First-principles data

Formula & Symmetry & System & Method & DOS near E$_{F}$ (about ±0.2 eV) [states/eV per atom] \\
\hline
PtCaCN & P4/nmm & - & r2SCAN meta-GGA & 0.197 \\
Ba2MgIn3 & Cm & at 0.5 GPa & r2SCAN meta-GGA & 0.485 \\